Calculated properties

crystal	case	functional	remark	ΔE_ads (negative means binding) [eV]
SiHMe3 adsorbed on Si(100)-(2×1), with one NH2 and one H on each dimer, and every NH2 on the same side of the row	coverage 0.85 per nm², intact	HSE06-D3//r2SCAN+rVV10	not checked against measurements	-0.47